First-principles data

According to revPBE, GaSc2Y2N5 (Cm) has a hole conductivity effective mass (directional harmonic mean) of 0.608 m0. According to DFT (PBE), an atomically thin sheet of W3MoS2Se6 has a hole conductivity effective mass (directional harmonic mean) of 0.491 m0. At the DFT (PBE) level, rhombohedral BaTiO3 (R3m) (-1.6% biaxial strain in the (10-10) plane) (remark: doubtful) shows a hole conductivity effective mass (directional harmonic mean) of 1.237 m0. At the r²SCAN+D3(BJ) level, GeS2 (Ibam) (-1.2% biaxial strain in the (001) plane) shows a hole conductivity effective mass (directional harmonic mean) of 1.722 m0, an E_strained − E_unstrained of 0.595 meV atom⁻¹ and a half-trace of the in-plane stress tensor (compression negative) of -0.320 GPa. At the DFT (PBEsol) level, Be3Cd3S5Se (P3m1) (+2% uniaxial strain along [0001], other dimensions held) shows a hole conductivity effective mass (directional harmonic mean) of 0.534 m0, an E_strained − E_unstrained of 3.540 meV atom⁻¹ and a σ (uniaxial, tension positive) of 3.089 GPa. At the DFT (PBE) level, Hf2ZnMgO6 (R3) (remark: doubtful) shows a hole conductivity effective mass (directional harmonic mean) of 2.101 m0. At the BLYP level, Al2ScBiO6 (I-42m) (at 16 GPa) shows a hole conductivity effective mass (directional harmonic mean) of 0.913 m0. At the DFT (r2SCAN) level, orthorhombic MgSiN2 (Pna21) (on the lattice of MnSiN2) shows a hole conductivity effective mass (directional harmonic mean) of 1.458 m0. At the DFT (PBEsol) level, ZnCd3S3Se (R3m) shows a hole conductivity effective mass (directional harmonic mean) of 0.274 m0, a G_Hill of 19.81 GPa, an E_Hill of 53.77 GPa, a c11 of 94.23 GPa and a c12 of 48.28 GPa. At the DFT (PBEsol) level, LiKO8I2 (R-3m) (remark: doubtful) shows a hole conductivity effective mass (directional harmonic mean) of 3.314 m0. At the DFT (PBE) level, LuScO3 (P3m1) shows a hole conductivity effective mass (directional harmonic mean) of 0.820 m0. At the DFT (r2SCAN) level, GeBiSb3Te7 (P3m1) shows a hole conductivity effective mass (directional harmonic mean) of 0.090 m0. At the DFT (PBE) level, Cu2GaAlSe4 (I-4) (-1.5% uniaxial strain along [100]) shows a hole conductivity effective mass (directional harmonic mean) of 0.220 m0. According to DFT (PBEsol), YInGaN3 (C2/m) (at 12 GPa) has a hole conductivity effective mass (directional harmonic mean) of 0.611 m0. At the rVV10 level, Al2B2N3As (Pmm2) (at 8 GPa) (remark: doubtful: the gap is so narrow that the bands may be inverted) shows a hole conductivity effective mass (directional harmonic mean) of 0.208 m0. At the DFT-LDA level, CdMgSeTe (Pmm2) shows a hole conductivity effective mass (directional harmonic mean) of 0.266 m0.